First-principles data

## CaSiB [P-6m2]
DFT (r2SCAN) results
unscreened free-electron (Drude) plasma energy: 4.73 eV
smallest principal Drude plasma energy ħω_p: 4.16 eV
lowest plasmon energy: 15.74 eV
onset of interband transitions: 1.04 eV
solar absorptance of an opaque sample: 59 %
luminous transmittance of a 10 nm thick film: 63 %